Computed values

HISS run on an In dangling bond (backed by two As and one O) near the interface of Al2O3 on In-terminated InAs(001), 0.7 Å into the InAs from interface 2, the lower cation-terminated (001) face of InAs against Al2O3, total charge +1, reaction: In-H → bare In + H in a nearby bond (remark: one path at one site in one model; the atom ends bonded to another, not bare; may include a change elsewhere in the stack; not checked against measurements) finished: final-state energy relative to the neutral passivated site and a hole at the InAs valence-band maximum = -0.37 eV